DFT results

Q: What does PBEsol give for monoclinic Ba₂Pd₂Ag (C2/m)?
A: The density of states within about 0.4 eV of the Fermi level is 0.491 states/eV per atom and the highest zone-centre vibration of the computed cell is 149.2 cm⁻¹.

Q: What does r2SCAN give for trigonal Ba₃O₂S (P3̄m1)?
A: The lowest optical phonon at the zone centre (negative if imaginary) is 46.64 cm⁻¹.

Q: What does PET-OMat-S (machine-learned potential) give for cubic YScAuAg (F4̄3m)?
A: The lowest optical phonon at the zone centre (negative if imaginary) is 49.63 cm⁻¹.

Q: What does r2SCAN give for tetragonal Ta₈Hg (I4/mmm)?
A: The lattice constant a is 9.745 Å, the lattice constant c is 3.455 Å, the density is 16.68 g/cm³ and the mean distance to the nearest neighbour is 2.843 Å.

Q: What does rVV10 give for rhombohedral Sc₅N₄ (R3̄m)?
A: The energy of formation is -1.82 eV per atom.

Q: What does LDA give for hexagonal HfGaAl (P6̄m2)?
A: The energy of formation is -0.37 eV per atom.

Q: What does HSE06+D3 give for orthorhombic CS₂ (Cmce) (external pressure of 1.5 GPa)?
A: The calculated smallest direct gap is 3.722 eV.

Q: What does r2SCAN give for orthorhombic AlB₃P₂Sb₂ (Cmm2) (external pressure of 12 GPa)?
A: The volume is 15.5 Å³ per atom.

Task: estimate the PBEsol result for Ge5SSeTe3 (Cm) (+2% biaxial strain in the (001) plane, other dimensions held).
Answer: calculated smallest direct gap 0.500 eV

Q: What does r2SCAN give for PtGeTe (Pmn21)?
A: The density of states within about 0.2 eV of the Fermi level is 0.133 states/eV per atom, the Drude plasma energy (mean over directions) is 2.126 eV and the resistivity times mean free path, ρλ (mean over directions) is 66.33 10⁻¹⁶ Ω m².

Q: What does PET-MAD-S 1.6 (machine-learned potential) give for rhombohedral CdTl₄Sb₄Te (R3m)?
A: The elastic constant C44 is 12.75 GPa, the Poisson's ratio (Hill average) is 0.330, the longitudinal speed of sound in a polycrystal is 2.933 km/s, the transverse speed of sound in a polycrystal is 1.477 km/s and the elastic Debye temperature is 148.0 K.

Task: estimate the PET-OMat-S (machine-learned potential) result for BaSrCo2Ga2Sn4 (Amm2).
Answer: shear modulus (Hill average) 27.27 GPa, Young's modulus (Hill average) 70.51 GPa, Poisson's ratio (Hill average) 0.293, longitudinal speed of sound in a polycrystal 3.744 km/s, transverse speed of sound in a polycrystal 2.026 km/s and elastic Debye temperature 233.6 K

Task: estimate the mBJ result for orthorhombic Al₃InSb₂Bi₂ (Fmm2).
Answer: hole mass (harmonic mean over directions) 0.103 m_e

Task: estimate the r2SCAN result for cubic SrBr₂ (Fm3̄m) (lattice fixed to that of BaBr₂) (remark: without LO-TO splitting).
Answer: top optical phonon 92 cm⁻¹

Task: estimate the MACE-MPA-0 (machine-learned potential) result for cubic MnPd₂In (Fm3̄m) (under biaxial strain of -1.5% in the (001) plane).
Answer: volume 16.5 Å³ per atom

Q: What does HSE06 give for Ba3As2 (P-3m1)?
A: The calculated band gap is 0.85 eV.

Task: estimate the DD-RSH-CAM result for black orthorhombic CsPbI₃ (under biaxial strain of -1% in the (001) plane).
Answer: calculated smallest direct gap 3.866 eV

Task: estimate the optB88-vdW result for orthorhombic LaIrPt (Imma).
Answer: lowest optical phonon at the zone centre (negative if imaginary) 57.52 cm⁻¹

Task: estimate the HSE06 result for rhombohedral RuPt₂Al₄ (R3̄m).
Answer: density of states within about 0.2 eV of the Fermi level 0.208 states/eV per atom, shear modulus (Hill average) 95.56 GPa, Young's modulus (Hill average) 243.7 GPa, elastic constant C11 318.4 GPa, elastic constant C12 116.8 GPa and elastic constant C13 111.0 GPa

Q: What does r2SCAN+D3(BJ)-ATM give for rhombohedral ZnSiS₃ (R3̄)?
A: The hole mass (harmonic mean over directions) is 0.587 m_e.

Q: What does r2SCAN give for tetragonal LaPdHgGa₂ (I4̄m2)?
A: The calculated band gap is 0.00 eV.

Task: estimate the HSE12 result for hexagonal Ti₂Sn (P6₃/mmc) (under biaxial strain of -1.5% in the (0001) plane).
Answer: energy relative to the unstrained cell 9.011 meV/atom and mean in-plane stress, positive in tension -5.536 GPa

Q: What does PBEsol give for Ba2AgAs (R-3m)?
A: The calculated band gap is 0.60 eV.

Task: estimate the GLLB-SC result for monoclinic ScBiSe₃ (P2₁/m).
Answer: hole mass (harmonic mean over directions) 0.557 m_e